DFT results

Calculations on Li3CeSb2 (space group P-3m1) (+2.4% shear strain between [11-20] and [1-100]) with PBEsol yield a mean distance to the nearest neighbour of 2.794 Å, a shortest distance from Li to its first shell of neighbours of 2.696 Å and a longest distance from Li to its first shell of neighbours of 3.196 Å.

With PBEsol, we obtain for LaHO2 (space group P21/m) (on the lattice of TbHO2) a mean distance to the nearest neighbour of 1.634 Å and a mean distance from the La site to its 7 nearest neighbours of 2.367 Å.

With r2SCAN+D3(BJ), we obtain for MgY2Te4 (space group R-3m) (on the lattice of MgBi2Te4) a mean distance to the nearest neighbour of 2.977 Å and a mean distance from the Y site to its 6 nearest neighbours of 3.099 Å.

Calculations on BaSrTiRuO6 (space group F-43m) (+4.5% uniaxial strain along [111], other dimensions held) with r²SCAN yield a mean distance to the nearest neighbour of 2.160 Å, a shortest distance from Ti to its first shell of neighbours of 1.998 Å and a longest distance from Ti to its first shell of neighbours of 1.998 Å.

With HSE06, we obtain for TaAuLi$_{2}$Se$_{2}$S$_{2}$ (space group Fmm2, orthorhombic) (with the lattice vectors of Li$_{2}$AgTaSe$_{2}$S$_{2}$) a mean distance to the nearest neighbour of 2.393 Å and a mean distance from the Au site to its 4 nearest neighbours of 2.611 Å.

Calculations on W$_{5}$V$_{3}$ (space group Im$\bar{3}$m, cubic) (uniaxially strained by +2.4% along [111], zero transverse strain) with r²SCAN yield a mean distance to the nearest neighbour of 2.691 Å, a shortest distance from V to its first shell of neighbours of 2.691 Å and a longest distance from V to its first shell of neighbours of 2.748 Å.

Calculations on Ga$_{2}$Au$_{2}$S$_{3}$Te (space group C2, monoclinic) with PBEsol (remark: doubtful) yield a mean distance to the nearest neighbour of 2.358 Å.

Calculations on Mn2Fe3Al (space group P4/mmm) (on the lattice of Ti2Fe3Al) with PBEsol yield a mean distance to the nearest neighbour of 2.486 Å and a mean distance from the Mn site to its 14 nearest neighbours of 2.658 Å.